Computed values

Within HSE06 with spin–orbit coupling, valence-band holes in ordered ZnTe0.25Se0.75 in R3m is found to have a peak relaxation-time-normalized power factor at room temperature of 3.9 ×10¹⁰ W/(m K² s), a peak relaxation-time-normalized power factor at 600 K of 6.9 ×10¹⁰ W/(m K² s) and a peak relaxation-time-normalized power factor at 900 K of 9.5 ×10¹⁰ W/(m K² s).